1. B2 Bi1 S1 Zr4 in #187, spin-orbit: if heavy: the Boltzmann equation for a metal (r2SCAN, scaled by Ziman's formula, with PBEsol's spin-orbit correction) phonon contribution to the resistivity at 77 K from Ziman's formula with the r2SCAN functional and any spin-orbit coupling (SOC) correction 4.47 micro-ohm cm
2. Be4 Pd1 Pt1 in #216, spin-orbit: if heavy: the Boltzmann equation for a metal (r2SCAN, scaled by Ziman's formula, with PBEsol's spin-orbit correction) phonon contribution to the resistivity at 77 K from Ziman's formula with the r2SCAN functional and any spin-orbit coupling (SOC) correction 2.38 micro-ohm cm